Task: estimate the PBEsol result for Pb$_2$SiGe$_2$C in P3m1.
Answer: formation energy 0.66 eV atom⁻¹

Task: estimate the HSE06 result for Pt$_5$Co in P$\bar{6}$2m (remark: doubtful: the run may have ended in a false, metastable or unconverged electronic or spin state).
Answer: magnetization M 0.74 μ_B/atom

Q: What does HSE06 give for Li$_3$H$_3$I$_2$ClBr$_3$ in Cm (+1% biaxial strain in the (001) plane)?
A: The calculated E$_g$^dir is 5.265 eV.

Q: What does PBEsol give for AuLa$_2$Ge in Amm2?
A: The lowest Γ-point phonon frequency excluding acoustic modes (imaginary reported as negative) is 73.40 cm^-1, the dimensionless electron–phonon coupling λ$_{el}$-ph is 0.899 and the electron mean free path (EMFP) at 300 K is 2.285 nm.